Ti₂Co₃CuGa₂ (space group P4₂/mcm) | PBEsol | largest atomic moment: 0.86 μB | magnetisation: 0.22 T | size of the spin polarisation at Fermi level: 27 % | lead of parallel spins over the best other order: 8 meV per magnetic atom
Sc₂Co₃Si₅ (space group C2/c) | r²SCAN (remark: the magnetic order is undecided) | largest atomic moment: 0.49 μB | magnetisation: 0.00 T | size of the spin polarisation at Fermi level: 0.00 % | lead of parallel spins over the best other order: -3 meV per magnetic atom
Cu₈Al₄CrGeO₁₄ (space group Cm) | r²SCAN+U | largest atomic moment: 2.37 μB | magnetisation: 0.00 T | lead of parallel spins over the best other order: -33.3 meV per magnetic atom
AlCr4SiS8 (space group P21) | r²SCAN+U | largest atomic moment: 3.50 μB | magnetisation: 0.65 T | size of the spin polarisation at Fermi level: 100 % | lead of parallel spins over the best other order: 18 meV per magnetic atom
Nb₃Fe₃B (space group Fd3̄m) | r²SCAN | largest atomic moment: 2.72 μB | magnetisation: 0.71 T | size of the spin polarisation at Fermi level: 7 % | lead of parallel spins over the best other order: 158 meV per magnetic atom
Co₂RuBe₃ (space group C2/m) | r²SCAN | largest atomic moment: 1.32 μB | magnetisation: 0.00 T | size of the spin polarisation at Fermi level: 0.00 % | lead of parallel spins over the best other order: -22 meV per magnetic atom
Fe₉F₃₁ (space group P1) | r²SCAN+U | largest atomic moment: 4.08 μB | magnetisation: 0.11 T | lead of parallel spins over the best other order: -142 meV per magnetic atom
LuMgTiH7 (space group R-3m) | r²SCAN+rVV10 | largest atomic moment: 0.65 μB | magnetisation: 0.00 T | size of the spin polarisation at Fermi level: 0.00 % | lead of parallel spins over the best other order: -28.5 meV per magnetic atom
La₂CoAs₄ (space group Pm) | r²SCAN | largest atomic moment: 1.37 μB | magnetisation: 0.00 T | size of the spin polarisation at Fermi level: 0.00 % | lead of parallel spins over the best other order: -30 meV per magnetic atom
perovskite CaTcO₃ | HSE06 | largest atomic moment: 1.63 μB | magnetisation: 0.00 T | lead of parallel spins over the best other order: -198 meV per magnetic atom
Cr₂Mn₃H₅ (space group I4/mmm) | r²SCAN | largest atomic moment: 2.45 μB | magnetisation: 0.00 T | size of the spin polarisation at Fermi level: 0.00 %
Cs₃OsO₆ (space group P6₃/mmc) | r²SCAN | largest atomic moment: 0.95 μB | magnetisation: 0.00 T | lead of parallel spins over the best other order: -16 meV per magnetic atom
La₃AgO₅ (space group P3m1) | r²SCAN | largest atomic moment: 0.11 μB | magnetisation: 0.01 T | size of the spin polarisation at Fermi level: 27 % | lead of parallel spins over the best other order: 8 meV per magnetic atom
VNi3P3 (space group Pmmn) | r²SCAN+rVV10 | largest atomic moment: 0.98 μB | magnetisation: 0.00 T | size of the spin polarisation at Fermi level: 0.00 %
CoTi₂WN₅ (space group P1̄) | r²SCAN | largest atomic moment: 1.79 μB | lead of parallel spins over the best other order: -15 meV per magnetic atom
BiAlRuTe₅ (space group P3̄m1) | r²SCAN+rVV10 (remark: the magnetic order is undecided) | largest atomic moment: 0.06 μB | magnetisation: 0.00 T | size of the spin polarisation at Fermi level: 4 % | lead of parallel spins over the best other order: 0.0 meV per magnetic atom
CoSnWO6 (space group P-1) | r²SCAN+U+rVV10 | largest atomic moment: 2.61 μB | magnetisation: 0.00 T | lead of parallel spins over the best other order: -3.8 meV per magnetic atom
SrFeP₂O₇ (space group P2₁/c) | r²SCAN+U | largest atomic moment: 3.40 μB | magnetisation: 0.00 T | lead of parallel spins over the best other order: -1 meV per magnetic atom
Zn₃NiTe₅ (space group P1) | r²SCAN+rVV10 | largest atomic moment: 0.58 μB | magnetisation: 0.00 T | size of the spin polarisation at Fermi level: 0.00 % | lead of parallel spins over the best other order: -14 meV per magnetic atom
TcCCl₇ (space group C2/m) | r²SCAN+rVV10 | largest atomic moment: 1.85 μB | magnetisation: 0.00 T | lead of parallel spins over the best other order: -7 meV per magnetic atom
Lu2CuO4 (space group I4/mmm) | HSE06 | largest atomic moment: 0.66 μB | magnetisation: 0.00 T
Ti₂Mn₃Ga (space group P6₃/mmc) | r²SCAN (remark: the magnetic order is undecided) | largest atomic moment: 2.94 μB | magnetisation: 0.00 T | size of the spin polarisation at Fermi level: 0.00 % | lead of parallel spins over the best other order: -194 meV per magnetic atom
LaCo4Ni (space group P-6m2) | r²SCAN | largest atomic moment: 1.82 μB | magnetisation: 0.88 T | size of the spin polarisation at Fermi level: 61 % | lead of parallel spins over the best other order: 37 meV per magnetic atom
BaPt₂O₅ (space group C2/m) | r²SCAN (remark: the magnetic order is undecided) | largest atomic moment: 0.19 μB | magnetisation: 0.03 T | size of the spin polarisation at Fermi level: 40 % | lead of parallel spins over the best other order: 1 meV per magnetic atom